Calculations on a (10-10)-oriented surface of TiV₂ (P6₃/mmc, no. 194) (13.0 Å thin film) with MEAM (force field) yield a surface energy of 2.79 J/m².
With HISS, we obtain for a (110)-oriented surface of Y₃Sc₇ (C2/m, no. 12) (9.0 Å thin film) (remark: doubtful: it includes the strain energy of another functional's geometry) a surface energy of 1.15 J/m².
With HSEsol, we obtain for a (110)-oriented surface of MnCo₂Ga₃ (P4/mmm, no. 123) (3.9 Å thin film) (remark: doubtful: it includes the strain energy of another functional's geometry) a surface energy of 0.99 J/m².
Calculations on a (11-20)-oriented surface of SrCaRhGa (R3m, no. 160) (10.6 Å thin film) with hybrid DFT (HSE06) (remark: doubtful: it includes the strain energy of another functional's geometry) yield a surface energy of 0.72 J/m².